Simulation summary

| formula | space group | system | theory | remark | result |
|---|---|---|---|---|---|
| alpha-tin(II) oxide | - | O-site Cl (Cl_O) | DD-RSH-CAM | a further charge may be stable; this method missed its lab check | highest thermodynamically stable charge state 1 e; lowest thermodynamically stable charge state 0.00 e |
| gaseous Hf(SH)3 | - | name: tris(sulfanyl)hafnium | CCSD(T)//ωB97X-D3(BJ) | not checked against measurements | IP_vert 7.31 eV; adiabatic IE 6.98 eV; vertical electron affinity EA_v 1.28 eV; EA (adiabatic, to the rearranged anion) 3.63 eV; anion vertical detachment energy (after anion rearrangement) 4.60 eV |
| F-terminated Si0.5Ge0.5(100)-(2×1) with one F per dimer atom | - | etch step (*Si)SiF3 → *SiF + SiF2(g) (SiF2 leaving; once the site has reacted with 2 F2), at the Si that starts bonded to F at 1.56, F at 1.58, F at 1.59 and Si at 2.34 Å, whose 1.59 Å bond breaks, whose 2.34 Å bond breaks, 1.22 nm² cell | r²SCAN+rVV10 | may include the relief of strain in an etched pit; one random arrangement of the alloy | zero-point correction to the reaction energy (to the separated products) -0.09 eV |
| gaseous WFCl | - | name: chlorofluorotungsten | binary-encounter-Bethe (BEB) theory on Hartree-Fock orbitals with an ωB97M-V threshold | not checked against measurements; its ionization threshold is unsure; Hartree-Fock's electronic state may differ from DFT's; a ground state's spin is unsure | total electron impact ionisation cross-section at 70 eV 8.45 Å²; total electron impact ionisation cross-section at 100 eV 8.30 Å²; total electron impact ionisation cross-section at 200 eV 6.74 Å²; total electron impact ionisation cross-section at 500 eV 4.06 Å²; total electron impact ionisation cross-section at 1000 eV 2.49 Å² |
| clean ruthenium (0001) surface | - | tricarbonyl(2,3-dimethylbutadiene)ruthenium adsorbed on a full inhibitor layer of pyridine (bound by pyridine → pyridine*; 2.5 per nm²), supercell area of 1.57 nm² | transition-state theory on rev-vdW-DF2//r²SCAN+rVV10 | not checked against measurements; it binds more strongly between the inhibitors; with estimated vibrations | base-10 logarithm of the rate constant for desorption of the intact molecule in s⁻¹ at 150 °C 12.5 |
| aniline adsorbed on fluorinated α-Al2O3(0001), with 15.3 bridging F per nm² | - | molecular adsorbate, areal density 0.73 nm⁻² | RPA+rSE@PBEsol//r²SCAN+rVV10 | not checked against measurements | Ead (negative values indicate attraction to the surface) -0.39 eV |
| free-standing HfO2 slab (parent phase: tetragonal P42/nmc, orientation: (100), cation layers: 8) | - | surface cell repeated 2 by 1, nothing adsorbed, indexed using cell edges of 3.6, 3.6 and 5.2 Å | r²SCAN on r²SCAN+rVV10 geometries | not checked against measurements; the film left that phase as it relaxed, and what it became depends on the search | surface excess energy per unit area relative to the parent crystal, averaged over both sides 1.344 J m-2; ΔE vs. bulk monoclinic (P21/c) 533.2 meV per cation; absolute value of the vacuum-level discontinuity across the film 0.00 eV |
| C15 Al2Ca | Fd-3m, no. 227 | monocrystalline with (110) top facet, current flow in the plane of that facet and normal to [1-10], zero surface specularity | r²SCAN + a Boltzmann size-effect model | not checked against measurements; its bulk resistivity comes from a calculation that missed its lab check | thin-film resistivity at 295 K and 5 nm thickness 25.5 uOhm cm; thin-film resistivity at 295 K and 10 nm thickness 17.5 uOhm cm; thin-film resistivity at 295 K and 20 nm thickness 13.4 uOhm cm |
| amorphous gallium-zinc oxide (1:1 Ga:Zn) | - | Zn atom (neighbours O at 1.94, 1.95, 2.05, 2.28 and 2.28 Å; nearest metal Zn at 2.76 Å; 4.37 Å from the defect) at an O vacancy (charge +1; the missing O was bonded to 2 Ga and 1 Zn; nearest metals Ga at 1.6 Å, Zn at 2.6 Å, Ga at 2.7 Å, Ga at 3.1 Å and Zn at 3.2 Å) | LAK on r²SCAN geometries | a learned potential made the glass; this form is never the stable one in HSE06 | site-projected s spin magnetisation (PAW sphere) 0.003 electrons; p-orbital spin population in the atom's PAW sphere 0.002 electrons; d-projected spin population within the atomic PAW sphere 0.001 electrons |
| gas-phase reaction [InH2(vinyl)]2 → 2 InH2(vinyl) | - | - | a collision-limit estimate on ωB97M-V//PBE0-D3(BJ) | not checked against measurements | upper bound on log10(k∞/s⁻¹) at 200 °C 10.0; upper bound on log10(k∞/s⁻¹) at 300 °C 11.6; upper bound on log10(k∞/s⁻¹) at 400 °C 12.8 |
| attack of OH⁻, accompanied by N(CH3)4⁺, that cleaves the Ge–Si bond of Ge(SiH3)(OH)2-SiH3 (a molecular model of SiGe) in water | - | extra explicit H2O: 3, etchant: 1 mol/L, preassociated, mechanism: associative | ωB97M-V/SMD//B3LYP-D4 | this method missed its lab check | Gibbs free energy of the reactant complex relative to the separated reactants at 25 °C -0.6 kJ/mol; Gibbs energy change at 25 °C on going from the separated reactants to transition state 1 (Ge-O formation accompanied by 2 H transfers) 30.2 kJ/mol; G(first intermediate, adduct) − G(separated reactants) at 25 °C 13.6 kJ/mol; free energy of the second transition state (Ge–Si bond breaking) relative to the isolated reactants at 25 °C 61.9 kJ/mol; second-intermediate free energy referenced to the free reactants (bond broken, entering group bonded to the centre, 25 °C) 53.7 kJ/mol; ΔG‡ for H transfer via TS3 measured from the separated reactants at 25 °C 67.5 kJ/mol |
| H atom loss from gaseous MoH2Cl to form MoHCl | - | - | PBE0-D3(BJ)//ωB97X-D3(BJ) | not checked against measurements | energy required to break the bond at T = 0 K 2.36 eV |